Simulation summary

DFT-HSE06 predicts that an added Sb atom (bonded to 3 N at 2.11 to 2.43 Å and 1 Si at 2.62 Å; 6.5 Å into the amorphous Si3N4 from the interface) at a Si dangling bond (backed by three N) with Sb in place of the Si (charge -2; 6.5 Å into the amorphous Si3N4 from the interface) in a stack of SiO₂ over Si₃N₄ (remark: one small model of the interface; the defect has rebonded away from its first site) has an IAO-derived net atomic charge q(Sb) in the ground state of 0.74 e.

DFT-HSE06 gives an added Sb atom (bonded to 3 O at 1.92 to 1.98 Å; 3.0 Å into the amorphous SiO2 from the interface) at a Si dangling bond (backed by three O) with Sb in place of the Si (charge 0; 3.0 Å into the amorphous SiO2 from the interface) in a stack of (001)Si/SiO₂ structure (remark: one small model of the interface) an IAO-derived net atomic charge q(Sb) in the ground state of 1.58 e.